formula	space group	method	volume per atom [A^3/atom]
tetragonal Hf₂Ir₂Sn intermetallic	P4/mbm, tetragonal	PBE	19.1
rhombohedral K₃Ca₂La₃S₈ (potassium calcium lanthanum sulfide)	R3̄m, rhombohedral	r²SCAN	27.5
cubic MgZrF₆	-	PBEsol	15.9
CaV2SiO6	Cc	r²SCAN+U	11.6
tetragonal Nb₄Se (niobium selenide)	P4₂/m, tetragonal	r²SCAN+rVV10	18.4
trigonal SmMg₂Pt₂Sb₃ (samarium magnesium platinum antimonide)	P3m1, trigonal	r²SCAN	23.5
hexagonal Y₂Co₃Sn intermetallic	P6₃/mmc, hexagonal	PBEsol	16.6
orthorhombic Tl₂CuCoCl₆ (thallium copper cobalt chloride)	Cmc2₁, orthorhombic	r²SCAN+U	23.7